Computed values

Within r2SCAN meta-GGA, MgSnSb2 (R3m) (remark: doubtful) is found to have a density of states within about 0.2 eV of the Fermi level of 0.104 states/eV per atom.
monoclinic HfWO5 (hafnium tungsten oxide) (C2) (+1.2% equibiaxial strain in (100)) was studied in r2SCAN meta-GGA, where its lattice constant a equals 12.81 Å, its lattice constant b equals 4.942 Å, its lattice constant c equals 5.640 Å, its density equals 8.451 g/cm³, its mean distance to the nearest neighbour equals 1.898 Å and its shortest distance from W to its first shell of neighbours equals 1.779 Å.
trigonal CaMg2Sb2 (calcium magnesium antimonide) (P-3m1) was studied in GW (G0W0 from PBEsol), where its calculated smallest direct gap equals 1.992 eV.
Pb4SSe3 (Pmm2) was studied in DFT (PBE) (remark: doubtful: it includes the strain energy of another functional's geometry), where its energy of formation equals -0.55 eV per atom.
Within DFT (PBEsol), Cu6PbGa (Pmm2) is found to have an energy of formation of 0.06 eV per atom.
rhombohedral InGaPAs (R3m) (-1.2% equibiaxial strain in (0001)) was studied in DFT-LDA, where its strain normal to the (0001) plane equals 0.677 %.
Within r2SCAN meta-GGA, rhombohedral InGaO3 (indium gallium oxide) (R32) (remark: doubtful: it includes the strain energy of another functional's geometry) is found to have an energy of formation of -1.93 eV per atom.
MgZn2S2Te (Imm2) was studied in DFT (PBE), where its lowest optical phonon at the zone centre (negative if imaginary) equals 57.91 cm⁻¹.